First-principles data

DFT-r2SCAN run on grain boundary diffusion of Mg along the Σ7 (321)[-111] symmetric tilt boundary in fcc Rh (remark: this method missed its lab check) finished: energy of substitutional Mg above the most favourable Mg configuration there = 0.00 eV, substitutional magnesium–rhodium vacancy pair energy relative to the most stable magnesium state there = 0.54 eV, energy difference between the Mg interstitial or interstitialcy and the most stable state of Mg there = 1.52 eV
r²SCAN+rVV10 run on Mg diffusion along the coincidence interface of Cu(111) with two sheets of graphene, matched at 12:13 surface cells, rotated by 16.1°, graphene strained by -1.5% and -1.5% (remark: the same calculation in r2SCAN missed its lab check; an idealized interface) finished: energy of substitutional Mg above the most favourable Mg configuration there = 0.00 eV, substitutional magnesium–copper vacancy pair energy relative to the most stable magnesium state there = 0.81 eV, energy difference between the Mg interstitial or interstitialcy and the most stable state of Mg there = 0.74 eV
RPBE run on Mg diffusion along the Ru(0001)/Ti-terminated TiN(111) coincidence interface, 16:13 lattice match, 13.9° rotation, strains of 0.3% and 0.3% in TiN (remark: the same calculation in r2SCAN missed its lab check; an idealized interface) finished: energy of substitutional Mg above the most favourable Mg configuration there = 0.00 eV, substitutional magnesium–ruthenium vacancy pair energy relative to the most stable magnesium state there = 1.46 eV
DFT-r2SCAN run on Mg diffusion in bulk fcc Ir (remark: this method missed its lab check) finished: energy of substitutional Mg above the most favourable Mg configuration there = 0.00 eV, substitutional magnesium–iridium vacancy pair energy relative to the most stable magnesium state there = 1.59 eV